Relaxed structures from a DFT study of the reaction Si-C + CH3OH → Si-OCH3 + H-C of one molecule with one Si-C bond in hydrogenated amorphous silicon carbide (SiC:H) with 42% H (modelled as Si40C44H60)

They can include metastable forms, forms that only their symmetry keeps from distorting, and reference structures, such as a clean host or a free molecule. Many lattices were held, and may come from another functional. Learned potentials proposed many of the starting structures, and made any amorphous part.

A cell of the film after the gas was taken out (44 C, 60 H and 40 Si atoms), relaxed in r2SCAN+rVV10:
144
Lattice="10.943 0.0954 0.0464 0.0958 11.2304 -0.11 0.0471 -0.1086 11.5707" pbc="T T T"
C 7.882 3.942 0.003
Si 8.386 5.736 -0.018
H 0.743 7.313 -0.042
H 7.153 7.878 0.043
H 7.903 10.86 0.038
H 3.066 1.057 0.114
C 6.876 6.82 0.157
H 5.604 10.989 0.18
Si 4.024 4.332 0.317
H 10.068 9.669 0.356
C 10.859 10.412 0.506
Si 1.587 9.498 0.645
Si 3.067 6.856 0.782
C 1.39 7.653 0.772
H 2.783 3.821 0.976
H 10.601 5.916 1.001
C 4.483 8.047 1.1
C 9.588 5.893 1.415
H 10.62 10.989 1.409
H 6.017 1.263 1.514
C 6.987 1.776 1.454
Si 6.926 3.694 1.626
C 5.343 4.803 1.613
H 0.344 2.831 1.73
Si 5.823 6.732 1.668
H 0.906 7.37 1.708
C 10.188 2.953 1.753
H 2.995 5.919 1.939
H 9.434 6.859 1.894
H 2.902 11.166 1.89
C 2.512 10.166 2.121
H 7.549 1.372 2.311
H 9.831 2.053 2.27
H 4.858 4.508 2.551
Si 3.873 8.978 2.583
Si 9.566 4.493 2.658
H 10.162 8.508 2.677
H 7.667 7.639 2.95
H 1.85 10.286 2.988
C 7.798 4.219 3.243
H 4.664 1.085 3.337
C 6.72 7.193 3.306
H 3.173 7.858 3.314
C 10.404 8.189 3.695
H 9.348 0.149 3.776
H 10.501 4.782 3.786
H 10.213 7.121 3.803
H 0.544 8.241 3.784
H 7.831 3.32 3.886
H 4.64 5.574 3.934
C 5.002 9.666 3.854
H 0.175 10.859 3.927
H 2.16 1.402 4.072
H 5.342 2.746 4.248
Si 7.036 5.639 4.293
Si 5.11 0.205 4.445
H 7.54 0.414 4.355
C 10.126 11.01 4.44
Si 6.221 8.502 4.62
C 5.21 5.361 4.848
H 2.667 3.679 5.008
Si 9.614 9.294 4.955
C 6.797 0.609 5.136
H 9.264 5.788 5.179
H 2.48 9.022 5.23
H 2.925 6.63 5.319
H 6.869 1.669 5.384
Si 4.988 3.612 5.391
Si 3.887 9.492 5.399
Si 2.513 1.388 5.523
C 7.787 9.124 5.451
H 9.822 2.284 5.563
C 8.306 5.942 5.696
H 0.995 5.752 5.775
C 3.845 0.123 5.854
C 3.149 3.171 5.874
Si 10.156 0.909 6.027
H 0.296 4.16 6.034
Si 4.232 6.466 6.02
H 1.326 10.835 6.053
C 5.014 8.146 6.166
C 1.052 0.658 6.464
C 0.824 4.981 6.535
Si 7.42 10.734 6.461
Si 8.423 7.711 6.573
H 0.115 8.004 6.658
C 10.116 8.653 6.659
C 6.269 3.648 6.76
Si 7.942 4.543 6.994
H 6.501 2.642 7.119
Si 2.431 4.317 7.247
H 0.155 5.386 7.302
C 8.955 0.274 7.4
H 10.006 3.079 7.374
Si 4.529 0.385 7.543
H 5.314 1.613 7.462
C 3.825 5.553 7.613
C 5.987 10.381 7.764
H 1.382 7.09 7.936
Si 5.745 8.481 7.891
C 9.102 3.282 7.957
H 2.819 9.416 7.988
Si 9.934 9.975 8.04
Si 5.138 4.292 8.127
C 7.474 7.752 8.201
Si 1.377 0.636 8.294
Si 8.68 1.607 8.808
H 0.534 1.743 8.784
H 9.488 3.894 8.78
Si 7.734 5.955 8.751
C 3.226 0.853 8.878
C 2.159 3.678 9.006
C 1.693 7.301 8.964
C 0.525 10.41 8.959
H 1.23 3.149 9.192
Si 3.417 6.559 9.167
Si 1.89 9.147 9.154
Si 3.743 2.698 9.281
C 6.285 4.918 9.44
C 4.857 7.762 9.433
Si 8.202 9.142 9.362
Si 6.557 10.89 9.456
H 2.111 4.58 9.627
H 0.962 6.83 9.625
C 7.038 1.47 9.739
H 10.017 5.342 9.677
C 9.206 6.035 9.911
H 9.626 7.044 9.892
Si 6.544 3.263 10.348
Si 5.583 6.296 10.446
Si 3.464 0.03 10.579
C 9.534 1.399 10.57
Si 10.94 0.212 10.73
H 8.647 8.639 10.684
C 2.732 9.6 10.723
C 5.285 10.547 10.773
H 1.209 0.948 10.947
C 4.773 2.864 10.877
H 10.645 3.906 10.916
C 3.793 5.783 10.895
Si 4.475 8.86 10.945
Si 7.875 0.974 11.403
H 4.768 1.97 11.506
Si 9.658 2.989 11.541

A cell of the film with the gas or its products, at a minimum along the reaction's path (45 C, 64 H, 1 O and 40 Si atoms), relaxed in r2SCAN+rVV10:
150
Lattice="11.5108 0.0147 0.3365 0.017 11.3964 0.351 0.337 0.3487 11.2962" pbc="T T T"
C 2.869 0.774 0.309
H 7.362 1.279 0.449
Si 1.105 1.442 0.505
H 6.53 8.289 0.54
H 11.042 5.118 0.558
C 4.168 3.706 0.651
H 8.169 6.869 0.705
H 3.236 4.269 0.775
Si 10.222 8.132 0.947
C 11.102 0.345 1.036
C 7.984 0.513 0.961
H 0.967 4.528 1.071
H 9.44 5.788 1.116
H 5.37 10.118 1.134
Si 9.549 1.505 1.25
C 9.04 6.766 1.365
C 11.465 4.927 1.546
H 4.582 3.501 1.643
H 6.877 5.212 1.593
H 0.514 6.727 1.603
Si 1.667 8.889 1.729
C 1.107 2.376 2.129
H 10.85 4.194 2.057
H 1.797 3.225 2.197
C 5.254 10.504 2.154
Si 6.707 0.163 2.324
H 0.107 2.747 2.346
H 2.289 5.637 2.349
Si 3.578 11.407 2.267
O 11.459 6.072 2.36
H 4.782 6.721 2.366
H 6.703 8.466 2.435
C 11.198 8.892 2.444
H 6.179 1.549 2.532
H 9.613 2.069 2.633
C 7.195 5.104 2.638
H 7.863 4.23 2.656
Si 2.42 7.045 2.78
H 8.279 8.957 2.906
C 2.757 9.843 2.94
Si 11.013 10.679 2.89
Si 8.243 6.639 3.015
H 3.808 2.199 3.173
H 6.311 4.851 3.217
C 4.263 7.251 3.18
C 7.434 8.318 3.237
C 3.415 1.19 3.344
Si 4.448 9.144 3.254
H 9.639 10.855 3.407
Si 1.577 1.369 3.648
H 11.364 4.701 4.086
C 0.65 11.124 4.052
H 3.97 0.77 4.188
C 1.248 7.73 4.215
Si 10.87 8.066 4.226
H 4.109 4.844 4.34
H 1.828 5.059 4.386
C 7.284 11.038 4.401
C 9.39 6.626 4.496
Si 1.806 9.669 4.522
H 8.326 11.335 4.524
H 0.633 3.335 4.627
H 6.677 0.281 4.726
Si 4.521 6.222 4.766
Si 6.895 9.241 4.792
H 8.412 3.744 4.936
C 5.051 9.327 5.003
H 9.799 0.441 5.058
C 1.275 2.581 5.1
H 6.424 4.779 5.119
Si 10.4 5.2 5.075
H 9.863 2.757 5.173
H 2.243 3.091 5.218
Si 1.566 6.22 5.256
C 9.358 3.678 5.487
C 6.255 5.795 5.496
H 4.762 8.364 5.457
C 10.575 9.165 5.794
Si 11.005 11.042 5.78
H 4.478 0.409 5.889
Si 7.973 6.606 5.882
C 3.174 6.634 6.119
C 7.551 8.353 6.332
C 2.503 9.851 6.427
Si 4.374 10.329 6.408
H 5.945 5.617 6.538
C 11.457 5.965 6.49
H 8.275 11.539 6.508
Si 0.599 2.173 6.811
H 3.407 5.909 6.916
Si 9.062 9.199 6.925
Si 11.37 7.827 7.041
Si 2.304 8.082 7.046
C 11.533 0.398 7.063
Si 9.136 3.83 7.312
C 8.473 10.969 7.418
C 8.422 5.6 7.493
H 5.357 7.223 7.596
Si 0.267 4.967 7.695
H 6.368 1.138 7.849
H 1.725 4.673 7.811
H 7.408 5.317 7.833
Si 6.365 8.292 7.788
H 8.123 2.916 7.919
C 5.491 9.93 7.897
Si 1.523 10.851 7.865
H 3.791 0.484 7.963
C 10.823 3.393 8.057
C 9.989 8.155 8.278
Si 6.877 11.139 8.399
Si 9.969 11.477 8.416
C 2.845 0.358 8.508
H 4.474 3.097 8.468
Si 2.172 2.117 8.635
H 4.879 9.916 8.81
Si 8.857 6.811 8.859
C 2.692 7.863 8.856
H 3.755 8.06 9.041
H 2.537 6.795 9.074
C 3.647 3.143 9.191
H 11.486 5.787 9.242
H 3.37 4.199 9.31
C 7.301 7.749 9.35
C 0.627 10.176 9.418
Si 10.391 9.536 9.457
C 9.943 0.961 9.678
Si 10.691 2.666 9.801
H 6.617 7.041 9.847
C 0.923 2.104 9.997
H 9.342 6.067 10.053
Si 1.639 8.809 10.082
C 7.228 10.811 10.181
H 11.349 7.261 10.279
Si 11.57 0.373 10.443
H 4.787 10.935 10.479
Si 3.352 11.191 10.626
H 5.64 1.936 10.692
Si 7.665 9.054 10.65
H 6.374 11.192 10.743
C 0.377 7.692 10.788
Si 4.28 2.529 10.886
H 8.693 3.37 11.021
Si 8.781 11.334 11.046
C 9.466 9.539 11.102
H 0.937 6.852 11.192
C 9.759 3.301 11.283
C 2.737 9.565 11.335
H 5.211 4.713 11.424
H 3.656 8.96 11.446
H 10.045 4.262 11.692

A cell of the film with the gas or its products, at a minimum along the reaction's path (45 C, 64 H, 1 O and 40 Si atoms), relaxed in r2SCAN+rVV10:
150
Lattice="11.5108 0.0147 0.3365 0.017 11.3964 0.351 0.337 0.3487 11.2962" pbc="T T T"
C 2.771 0.798 0.35
H 7.279 1.327 0.494
Si 1.008 1.495 0.527
H 0.456 6.659 0.451
H 10.097 3.876 0.558
H 6.456 8.162 0.622
C 4.631 3.4 0.691
H 1.028 4.861 0.659
H 8.744 6.271 0.71
C 7.888 0.563 1.028
C 11.023 0.377 1.095
Si 10.157 8.17 1.066
H 5.236 10.177 1.198
Si 9.48 1.537 1.335
H 3.896 3.928 1.302
H 5.368 2.947 1.363
H 6.761 5.393 1.561
C 9.267 6.643 1.6
H 10.033 5.886 1.832
Si 1.521 8.952 1.807
Si 3.437 0.066 1.983
C 0.951 2.543 2.095
H 1.707 3.34 2.135
C 5.13 10.539 2.228
Si 6.606 0.184 2.399
H 1.717 5.745 2.409
H 4.541 6.713 2.376
H 11.486 3.046 2.549
H 6.503 8.419 2.499
C 11.076 8.96 2.543
H 7.674 4.3 2.583
C 7.051 5.206 2.604
H 6.088 1.56 2.66
H 9.528 2.045 2.738
Si 2.165 7.092 2.827
H 8.077 9.024 2.842
C 2.624 9.91 3.005
Si 10.894 10.746 2.964
H 3.654 2.299 3.147
H 6.14 4.972 3.148
Si 8.148 6.676 3.054
C 4.037 7.234 3.205
C 7.304 8.337 3.239
Si 4.29 9.151 3.3
C 3.238 1.305 3.355
H 9.515 10.941 3.454
Si 1.39 1.507 3.644
H 11.268 5.016 3.925
C 0.513 11.222 4.115
H 3.749 0.921 4.245
C 1.091 7.798 4.298
Si 10.729 8.153 4.316
H 3.966 4.844 4.425
H 1.745 5.129 4.44
C 7.181 11.03 4.467
C 9.246 6.699 4.57
Si 1.675 9.753 4.582
H 8.225 11.313 4.603
H 0.498 3.459 4.715
H 6.577 0.269 4.797
Si 4.372 6.237 4.8
Si 6.778 9.236 4.83
H 8.418 3.77 4.874
Si 10.326 5.302 5.05
C 4.931 9.309 5.04
C 1.119 2.666 5.144
H 9.88 2.82 5.137
H 6.316 4.827 5.068
H 9.66 0.504 5.162
H 2.103 3.14 5.273
Si 1.458 6.281 5.316
C 9.36 3.735 5.436
C 6.132 5.82 5.496
H 4.649 8.351 5.508
H 4.399 0.41 5.898
Si 7.843 6.628 5.926
C 10.445 9.232 5.874
Si 10.876 11.106 5.856
C 3.062 6.682 6.176
C 7.428 8.369 6.387
Si 4.268 10.335 6.443
H 5.821 5.583 6.528
C 11.346 5.999 6.515
C 2.384 9.893 6.472
H 8.139 11.551 6.61
Si 0.487 2.2 6.868
H 3.288 5.957 6.974
Si 8.93 9.22 6.999
Si 11.254 7.864 7.093
Si 2.184 8.128 7.09
C 11.415 0.422 7.152
Si 9.058 3.84 7.269
C 8.305 5.59 7.508
C 8.345 10.975 7.515
H 5.245 7.213 7.639
H 8.027 2.876 7.755
Si 6.243 8.288 7.841
H 1.597 4.705 7.859
H 7.298 5.289 7.855
Si 1.398 10.851 7.937
H 3.672 0.438 8.014
H 6.248 1.124 7.993
C 5.367 9.927 7.952
C 10.704 3.412 8.11
Si 11.648 5.01 8.055
C 9.865 8.154 8.336
H 4.43 2.887 8.435
Si 6.752 11.119 8.502
Si 9.847 11.481 8.508
C 2.727 0.349 8.565
Si 2.092 2.122 8.668
H 4.734 9.905 8.849
Si 8.738 6.793 8.889
C 2.563 7.885 8.896
H 2.432 6.806 9.051
H 3.626 8.075 9.091
C 3.64 3.08 9.176
H 3.508 4.166 9.228
H 11.34 5.859 9.232
C 7.185 7.725 9.396
Si 10.267 9.515 9.541
C 0.503 10.143 9.49
C 9.816 0.969 9.768
Si 10.588 2.682 9.869
H 6.497 7.01 9.881
C 0.825 2.094 10.015
H 9.218 6.032 10.077
H 1.582 5.258 10.183
Si 1.514 8.776 10.168
C 7.111 10.752 10.283
Si 11.462 0.377 10.508
H 5.526 1.633 10.501
H 4.651 10.889 10.534
H 11.318 7.017 10.642
Si 7.559 8.992 10.737
Si 3.223 11.187 10.684
H 6.252 11.127 10.841
Si 4.308 2.418 10.851
C 2.094 5.123 11.143
Si 8.66 11.32 11.139
H 2.499 4.117 11.175
C 9.35 9.499 11.205
H 8.814 3.745 11.324
O 3.196 6.005 11.303
H 2.864 6.914 11.269
C 11.833 7.679 11.348
C 9.85 3.394 11.438
H 5.479 4.508 11.383
C 2.603 9.574 11.408
H 3.542 9.007 11.566

A cell of the film with the gas or its products, at a minimum along the reaction's path (45 C, 64 H, 1 O and 40 Si atoms), relaxed in r2SCAN+rVV10:
150
Lattice="11.5108 0.0147 0.3365 0.017 11.3964 0.351 0.337 0.3487 11.2962" pbc="T T T"
C 2.821 0.738 0.354
H 7.364 1.18 0.46
Si 1.067 1.455 0.526
H 9.93 3.807 0.49
H 6.523 8.19 0.6
C 4.229 3.627 0.668
H 1.103 5.313 0.796
C 0.053 5.603 0.834
H 3.316 4.202 0.861
H 8.055 6.768 0.873
C 7.981 0.449 1.029
C 11.101 0.326 1.106
O 11.49 7.028 1.075
H 5.313 10.141 1.198
Si 9.537 1.463 1.31
H 9.338 5.682 1.295
Si 10.122 8.013 1.261
C 8.914 6.654 1.538
H 4.708 3.403 1.625
Si 1.54 8.84 1.801
H 6.588 5.232 1.88
C 1.012 2.523 2.076
H 1.746 3.341 2.115
H 11.16 5.266 2.124
C 5.207 10.508 2.227
Si 3.517 11.409 2.328
Si 6.684 0.143 2.391
H 4.663 6.707 2.396
H 11.533 2.993 2.536
H 2.041 5.654 2.49
H 6.604 8.387 2.529
H 6.182 1.542 2.587
H 7.83 4.22 2.578
C 11.077 8.949 2.624
H 9.583 2.039 2.687
C 7.108 5.012 2.823
Si 2.3 7.055 2.872
H 8.201 8.875 2.94
C 2.694 9.846 2.972
Si 10.956 10.737 3
H 3.727 2.253 3.13
Si 8.133 6.566 3.18
C 4.172 7.226 3.235
C 3.305 1.263 3.339
C 7.354 8.264 3.316
Si 4.382 9.131 3.303
H 6.375 4.591 3.505
H 9.593 11.009 3.492
Si 1.465 1.477 3.629
H 11.388 4.955 4.019
C 0.605 11.19 4.114
H 3.81 0.886 4.235
C 1.186 7.721 4.33
H 4.109 4.808 4.384
Si 10.823 8.103 4.36
H 1.843 5.042 4.489
C 7.264 11.018 4.469
C 9.344 6.644 4.604
Si 1.779 9.734 4.564
H 8.304 11.318 4.599
H 0.57 3.408 4.735
H 6.656 0.255 4.798
H 8.499 3.771 4.837
Si 4.495 6.194 4.806
Si 6.869 9.223 4.856
C 5.028 9.319 5.043
C 1.191 2.604 5.142
H 9.934 2.778 5.115
Si 10.422 5.255 5.109
H 9.789 0.468 5.185
H 2.175 3.076 5.285
C 9.421 3.693 5.428
H 6.366 4.754 5.365
Si 1.563 6.2 5.353
H 4.721 8.377 5.524
C 6.212 5.813 5.605
H 4.506 0.472 5.858
C 10.57 9.179 5.902
Si 10.993 11.048 5.869
Si 7.944 6.591 5.981
C 3.18 6.625 6.166
C 7.549 8.352 6.398
C 2.522 9.91 6.408
Si 4.399 10.396 6.41
C 11.461 5.934 6.575
H 8.338 11.509 6.606
H 5.883 5.78 6.656
Si 0.561 2.109 6.852
H 3.424 5.941 6.997
Si 2.411 8.144 7.029
Si 9.065 9.166 7.021
Si 11.404 7.821 7.118
C 11.55 0.323 7.165
Si 9.094 3.74 7.253
C 8.397 5.52 7.547
C 8.522 10.935 7.516
H 5.312 7.333 7.603
H 8.022 2.816 7.714
Si 6.358 8.345 7.837
H 7.384 5.231 7.885
C 5.56 10.039 7.9
Si 1.527 10.773 7.928
H 3.776 0.41 8.046
H 6.502 1.179 8.047
C 10.735 3.239 8.049
H 1.505 4.661 8.128
Si 11.585 4.882 8.105
C 9.984 8.071 8.345
H 4.443 3.073 8.502
Si 6.957 11.154 8.49
Si 10.007 11.374 8.527
C 2.822 0.299 8.58
Si 2.151 2.063 8.665
H 1.201 6.823 8.657
C 3.13 8.221 8.738
H 4.01 8.839 8.724
H 4.976 10.127 8.823
Si 8.829 6.736 8.917
H 3.444 7.218 9.058
C 3.617 3.099 9.225
H 10.896 5.532 9.222
H 3.326 4.15 9.357
C 7.27 7.704 9.371
C 0.654 10.015 9.506
Si 10.422 9.402 9.564
C 1.063 7.005 9.725
C 9.948 0.845 9.781
Si 10.652 2.57 9.838
H 6.57 6.994 9.844
C 0.894 2.035 10.012
Si 1.835 8.671 9.983
H 9.2 6.049 10.184
H 1.631 6.211 10.209
H 11.522 6.902 10.273
C 7.264 10.705 10.266
H 4.731 10.825 10.578
H 5.598 1.826 10.681
Si 7.672 8.944 10.716
Si 3.289 11.109 10.705
H 6.404 11.073 10.831
Si 4.262 2.459 10.904
Si 11.606 11.678 10.878
H 8.749 3.49 11.182
C 9.504 9.375 11.219
Si 8.808 11.213 11.157
C 9.811 3.265 11.358
H 5.247 4.628 11.399
C 2.666 9.451 11.419
H 11.39 5.476 11.636
H 3.619 8.93 11.646

A cell of the film after the reaction (45 C, 64 H, 1 O and 40 Si atoms), relaxed in r2SCAN+rVV10:
150
Lattice="11.5108 0.0147 0.3365 0.017 11.3964 0.351 0.337 0.3487 11.2962" pbc="T T T"
C 2.737 0.86 0.331
H 7.27 1.178 0.398
Si 0.957 1.498 0.481
H 9.975 3.782 0.502
H 3.313 8.929 0.461
H 6.534 7.986 0.576
C 4.286 3.625 0.732
H 8.839 6.18 0.667
H 0.424 5.497 0.769
H 2.716 6.213 0.756
C 7.882 0.448 0.977
Si 10.2 8.122 1.019
C 11.004 0.344 1.061
H 3.429 4.137 1.18
H 5.207 10.223 1.157
Si 9.441 1.46 1.273
H 6.796 5.469 1.389
H 4.924 3.248 1.539
C 9.342 6.601 1.546
Si 1.534 9.004 1.747
H 10.034 5.838 1.92
Si 3.413 0.108 1.952
C 0.869 2.567 2.033
H 1.595 3.392 2.07
C 5.103 10.569 2.192
H 4.517 6.776 2.256
Si 6.595 0.179 2.356
C 7.024 5.288 2.449
H 1.685 5.795 2.351
H 6.576 8.546 2.407
H 11.386 3.027 2.5
H 7.599 4.352 2.48
C 11.084 8.941 2.457
H 6.122 1.587 2.556
H 9.463 1.992 2.668
Si 2.145 7.142 2.76
H 8.16 9.077 2.842
Si 10.87 10.723 2.923
H 6.076 5.116 2.951
Si 8.146 6.717 2.957
C 2.611 9.944 2.973
H 3.592 2.339 3.141
C 4.025 7.262 3.113
C 7.349 8.394 3.166
Si 4.276 9.172 3.249
C 3.188 1.336 3.328
H 9.486 10.88 3.419
Si 1.333 1.517 3.586
H 11.223 4.974 3.799
C 0.474 11.215 4.071
H 3.674 0.952 4.234
H 3.964 4.835 4.248
C 1.079 7.789 4.238
Si 10.726 8.126 4.248
H 1.713 5.085 4.3
C 7.159 11.048 4.438
C 9.227 6.671 4.479
Si 1.663 9.773 4.537
H 8.196 11.355 4.579
H 0.433 3.439 4.715
Si 4.358 6.219 4.672
H 6.536 0.272 4.764
H 8.384 3.719 4.774
Si 6.786 9.238 4.778
H 6.316 4.814 4.887
Si 10.296 5.255 4.938
H 9.852 2.774 5.012
C 4.939 9.288 4.984
C 1.056 2.632 5.11
H 9.652 0.477 5.182
H 2.041 3.103 5.249
Si 1.442 6.222 5.201
C 9.333 3.686 5.326
C 6.121 5.783 5.363
H 4.664 8.319 5.432
Si 7.824 6.587 5.833
C 10.419 9.191 5.799
Si 10.869 11.061 5.837
H 4.42 0.369 5.866
C 3.049 6.638 6.038
C 7.419 8.324 6.319
H 5.807 5.493 6.38
C 11.331 5.928 6.394
C 2.387 9.879 6.403
Si 4.27 10.294 6.401
H 8.153 11.475 6.62
Si 0.45 2.127 6.831
H 3.295 5.943 6.856
Si 2.14 8.106 6.915
Si 11.244 7.799 6.984
Si 8.927 9.15 6.952
C 11.436 0.325 7.15
Si 9.02 3.767 7.161
C 8.284 5.525 7.402
C 8.354 10.882 7.517
H 7.971 2.809 7.617
H 5.257 7.13 7.554
H 1.527 4.677 7.819
H 7.275 5.239 7.754
Si 6.238 8.219 7.776
C 5.354 9.854 7.922
H 3.669 0.453 7.955
H 6.266 1.032 8.04
C 10.646 3.335 8.042
Si 11.582 4.95 7.953
Si 1.422 10.745 7.97
C 9.88 8.066 8.257
C 2.729 0.362 8.516
H 4.267 3.308 8.511
Si 6.757 11.019 8.503
Si 9.878 11.352 8.495
Si 2.042 2.107 8.621
H 2.287 6.697 8.721
C 2.529 7.77 8.66
Si 8.743 6.707 8.792
H 3.62 7.764 8.784
H 4.709 9.813 8.813
H 11.213 5.859 9.056
C 3.443 3.214 9.233
C 7.194 7.63 9.315
H 3.051 4.226 9.407
Si 10.382 9.381 9.491
C 0.619 9.925 9.549
C 9.82 0.846 9.741
Si 10.54 2.581 9.808
H 6.514 6.902 9.791
C 0.777 2.032 9.963
H 9.186 5.93 9.987
H 1.191 5.844 10.34
Si 1.919 8.409 10.302
C 7.127 10.608 10.274
H 3.201 6.065 10.41
H 5.471 1.906 10.547
H 4.675 11.066 10.497
Si 3.228 11.274 10.638
Si 7.599 8.85 10.681
H 6.269 10.962 10.846
Si 11.504 11.654 10.832
Si 4.171 2.57 10.879
C 3.14 6.958 11.043
H 4.142 7.414 10.979
O 0.391 7.638 11.013
H 10.994 5.804 11.129
C 0.458 6.171 11.069
C 9.406 9.362 11.131
Si 8.683 11.189 11.106
H 8.717 3.606 11.233
C 9.763 3.292 11.361
C 2.682 9.679 11.394
H 5.195 4.728 11.476

A cell of the film after the gas was taken out (44 C, 60 H and 40 Si atoms), relaxed in r2SCAN+rVV10:
144
Lattice="11.5108 0.0147 0.3365 0.017 11.3964 0.351 0.337 0.3487 11.2962" pbc="T T T"
C 2.839 0.814 0.321
H 0.64 6.504 0.324
H 7.381 1.261 0.407
Si 1.072 1.489 0.481
H 10.175 3.838 0.488
C 4.124 3.766 0.617
H 6.586 8.079 0.57
H 3.188 4.325 0.725
H 8.886 6.215 0.651
C 11.108 0.349 1.048
C 7.987 0.513 0.966
Si 10.309 8.099 1.009
H 5.316 10.172 1.143
Si 9.563 1.501 1.278
H 6.847 5.401 1.488
C 9.394 6.592 1.548
H 4.538 3.584 1.613
Si 1.649 8.945 1.742
H 10.142 5.829 1.809
Si 3.525 0.063 1.941
C 1.009 2.55 2.035
H 1.746 3.364 2.068
C 5.219 10.534 2.173
Si 6.693 0.183 2.331
H 1.882 5.735 2.251
H 4.678 6.717 2.317
H 6.659 8.472 2.421
H 6.175 1.574 2.542
H 11.535 3.028 2.503
H 7.751 4.298 2.508
C 7.136 5.209 2.531
C 11.199 8.929 2.48
H 9.601 2.008 2.682
Si 2.285 7.078 2.748
H 8.244 9.016 2.819
Si 10.991 10.709 2.911
Si 8.253 6.666 2.984
C 2.729 9.898 2.963
H 3.736 2.292 3.127
H 6.226 4.985 3.081
C 4.154 7.225 3.143
C 7.439 8.344 3.178
Si 4.396 9.143 3.249
C 3.316 1.297 3.316
H 9.61 10.885 3.411
Si 1.467 1.498 3.583
H 11.371 4.99 3.857
C 0.61 11.198 4.061
H 3.807 0.905 4.215
C 1.204 7.757 4.228
H 4.082 4.825 4.335
H 1.855 5.102 4.343
Si 10.845 8.121 4.253
C 7.266 11.04 4.407
C 9.351 6.672 4.503
Si 1.777 9.723 4.534
H 8.303 11.345 4.546
H 6.646 0.264 4.738
H 0.584 3.444 4.675
Si 4.484 6.214 4.73
H 8.517 3.743 4.799
Si 6.894 9.232 4.77
H 6.425 4.799 5.008
Si 10.429 5.272 4.981
C 5.045 9.287 4.987
H 9.759 0.461 5.122
C 1.198 2.642 5.094
H 9.977 2.79 5.061
H 2.186 3.109 5.229
Si 1.568 6.239 5.242
C 9.459 3.706 5.362
C 6.24 5.795 5.428
H 4.774 8.322 5.446
C 10.562 9.192 5.819
Si 10.982 11.068 5.806
H 4.497 0.376 5.855
Si 7.95 6.604 5.857
C 3.17 6.634 6.11
C 7.539 8.345 6.323
C 11.458 5.956 6.449
C 2.495 9.844 6.434
Si 4.376 10.3 6.399
H 5.93 5.567 6.462
H 8.24 11.506 6.57
Si 0.569 2.162 6.814
H 3.397 5.896 6.896
Si 9.046 9.179 6.946
Si 11.372 7.818 7.035
C 11.523 0.376 7.104
Si 2.303 8.072 7.053
Si 9.15 3.805 7.194
C 8.408 5.558 7.435
C 8.452 10.929 7.473
H 5.362 7.18 7.574
H 8.109 2.846 7.668
Si 0.241 4.947 7.657
H 1.695 4.64 7.772
H 7.4 5.263 7.782
Si 6.358 8.256 7.782
C 5.474 9.891 7.911
Si 1.512 10.812 7.896
H 3.772 0.446 7.958
H 6.364 1.081 7.988
C 10.784 3.371 8.051
C 9.983 8.107 8.276
C 2.829 0.346 8.511
H 4.452 3.096 8.459
Si 6.864 11.072 8.472
Si 9.958 11.427 8.46
Si 2.159 2.102 8.614
Si 8.853 6.747 8.822
H 4.837 9.862 8.806
C 2.702 7.818 8.861
H 2.542 6.745 9.046
H 3.769 7.997 9.039
C 3.621 3.143 9.177
H 11.474 5.806 9.18
H 3.335 4.199 9.28
C 7.303 7.679 9.332
Si 10.396 9.461 9.487
C 0.632 10.085 9.45
C 9.916 0.913 9.717
Si 10.665 2.637 9.811
H 6.616 6.959 9.81
C 0.9 2.063 9.962
H 9.33 5.98 10.007
Si 1.675 8.726 10.139
C 7.226 10.685 10.248
Si 11.564 0.334 10.462
H 11.474 7.009 10.537
H 4.782 11.019 10.486
Si 3.338 11.221 10.637
H 5.615 1.972 10.71
Si 7.686 8.926 10.689
H 6.374 11.061 10.814
Si 4.251 2.562 10.885
C 0.489 7.586 10.962
Si 8.778 11.253 11.095
C 9.482 9.428 11.151
H 8.888 3.7 11.267
C 2.753 9.587 11.35
C 9.926 3.353 11.377
H 5.166 4.764 11.377
H 3.685 9.013 11.517
